r2SCAN meta-GGA predicts that IrPt3Rh4 (No. 166) (at 3 GPa) has a volume of 14.2 A^3/atom.
optB88-vdW gives GeIBr2 (No. 12) (at 2 GPa) a volume of 33.3 A^3/atom.